Calculations on ZnAl3GeN5 in C2221 with r²SCAN yield a bulk modulus of 203 GPa.
Calculations on 6H-RbZnF3 with r²SCAN yield a density of 4.79 g/cm³, an energy above competing phases of -16 meV/atom and a cohesive energy of 3.78 eV/atom.
Calculations on monoclinic Ti3O4 in C2/m with r2SCAN+U yield a volume of 10.9 Å³/atom.
With HSE, we obtain for trigonal Cs3Y2I9 in P-3m1 a calculated band gap of 3.68 eV.
With HSE, we obtain for orthorhombic Sr3PtHf2O9 in Cmcm a calculated band gap of 2.65 eV.
In experiments on ZnSiAs2 (chalcopyrite, I-42d), the band gap is 1.74 eV (300 K). Calculations on tetragonal ZnSiAs2 in P-42c with an optimally tuned hybrid with spin-orbit coupling yield a calculated band gap of 0.91 eV.
Calculations on the (01-18) surface plane of rhombohedral Cs4Mg3GeI12 in R-3m with r2SCAN+rVV10 (remark: perhaps lowered by a distortion) yield a surface energy of 0.25 J/m2.
Calculations on tetragonal Zn2SnSiAs4 in I-4 with HSE yield a calculated least direct gap of 1.37 eV and a calculated band gap with spin-orbit coupling of 1.26 eV.
Calculations on monoclinic GaAl(BO3)2 in P2/c with r²SCAN yield a volume of 8.2 Å³/atom.
With r²SCAN, we obtain for tetragonal Cs8(NO2)(N3)7 in P4_2cm a density of 3.37 g/cm³, an energy above competing phases of 21 meV/atom and a cohesive energy of 3.93 eV/atom.
With HSE, we obtain for monoclinic CrV5F24 in P2 a calculated least direct gap of 2.68 eV.
Calculations on the V(O)^{×} defect in monoclinic BiReO4 in C2/c with r²SCAN yield a change of the net moment by a vacancy of 0.09 μB.
With G₀W₀@r2SCAN (with r2SCAN's spin-orbit coupling added), we obtain for rhombohedral LiBiSe2 in R-3m a calculated least direct gap by G0W0 with spin-orbit coupling of 0.96 eV and a calculated excess of the least direct gap over the band gap by G0W0 with spin-orbit coupling of 0.00 eV.
With band alignment in G0W0 (on r2SCAN's bands), we obtain for the (0001) surface plane of hexagonal KBa2PCl2 in P6_3/mmc an ionisation energy by G0W0 of 1.91 eV and an electron affinity by G0W0 at the most stable face of -0.71 eV.
With r²SCAN, we obtain for rhombohedral HfMn2 in R-3m a largest atomic moment of 2.87 μB, a magnetisation of 0.54 T, a size of the spin polarisation at Fermi level of 33 % and a lead of parallel spins over the best other order of -109 meV per magnetic atom.
With r²SCAN, we obtain for tetragonal Mn2ZnAl in P4/mmm an energy of formation of -0.19 eV/atom.